First-principles data

With r²SCAN, we obtain for an O atom (bonded to 1 In and 2 Ga; 2.65 Å from the defect) at an O vacancy holding one H (charge +1; as H on metal; the missing O was bonded to 2 In, 1 Ga and 1 Zn; nearest metals Ga at 2.0 Å, In at 2.0 Å, In at 2.5 Å, Zn at 2.8 Å and Zn at 3.5 Å) in amorphous InGaZnO4 of low density (4.75 g/cm³) (remark: such values missed their lab check; a learned potential made the glass) a nuclear quadrupole coupling constant C_Q of ¹⁷O of -5.00 MHz and an EFG asymmetry parameter η of 0.56.